Computed values

formula  space group  system  functional  remark  result
InIr₂Si  P2/m, #10  -  r²SCAN  -  EFG asymmetry parameter η at the Si site 0.29
Pt₂ErSi  Pnma, #62  -  r²SCAN  -  elastic constant C66 46.6 GPa
Ir₂MnNb  P4/mmm, #123  193Ir Mössbauer spectrum  r²SCAN  -  Mössbauer quadrupole splitting of iridium 1.66 mm/s; Vzz(Ir) 10.8 ×10²¹ V/m²; EFG asymmetry parameter η at the Ir site 0.05
IrY₂Ge₂  C2/m, #12  -  r²SCAN  -  Vzz(Ir) 22.8 ×10²¹ V/m²; EFG asymmetry parameter η at the Ir site 0.35; Ir NQCC (absolute value) 450 MHz; highest ν_NQR(Ir) 230 MHz
In₂CuAsS₂  I4̄m2, #119  free holes  HSE06+SOC  -  thermopower at 900 K for a doping level of 1e+18 cm⁻³ -63 μV/K; thermopower at 900 K for a doping level of 1e+19 cm⁻³ 495 μV/K; thermopower at 900 K for a doping level of 1e+20 cm⁻³ 339 μV/K; thermopower at 900 K for a doping level of 1e+21 cm⁻³ 157 μV/K
Bi₂Ca₂Ba₂Se  I4/mmm, #139  conduction electrons  HSE06+SOC  -  peak relaxation-time-normalized power factor at 600 K with S at least 100 μV K⁻¹ in absolute value 7.2 ×10¹⁰ W/(m K² s)
Fr₂N₂Br  C2/m, #12  -  HSE  -  computed smallest direct gap 1.38 eV
GaV₃N  Cmcm, #63  -  r²SCAN  The state that began with all its spins parallel has lost its moments, and lies 3.8 meV per spin above this order in r2SCAN, which is far less than parallel spins do in the model. So its spins don't follow the model, and none of these values can be relied on  paramagnetic Curie temperature θp -345 K; maximum magnon velocity 87 km/s
SnPaRb₂Se₄  P2/m, #10  -  r²SCAN+rVV10  -  magnetization M 0.00 μ_B/atom
GaIrMg₂Ba  P4/mmm, #123  -  r²SCAN  -  magnetization M 0.00 μ_B/atom
ZnAuRuSc  Pmmm, #47  -  r²SCAN  -  EFG asymmetry parameter η at the Ru site 0.07
BiTeBr on BiTeI  -  -  r²SCAN+rVV10  -  interface dipole (ID) 0.01 eV
Ga₃Zn₄AuBa₂  P4̄m2, #115  -  r²SCAN  -  Au NQCC (absolute value) 361 MHz; highest ν_NQR(Au) 180 MHz
Nb3Ni on amorphous SiO2  -  -  r²SCAN  a learned potential made the glass  work of adhesion Wad for rigid separation 1.572 J/m^2
CuVO4  Imma  at 600 K  r²SCAN+rVV10  -  lattice thermal conductivity (κl) along [100] 8.2 W/(m K); phonon thermal conductivity along b 3.6 W/(m K); lattice thermal conductivity κl in the c direction 0.72 W/(m K)
PdFeSc₂C  P4/mmm, #123  -  r²SCAN+SOC  -  orbital moment μL of Fe for spins parallel to the c axis 0.042 μB; orbital moment of Fe for a-axis magnetisation 0.021 μB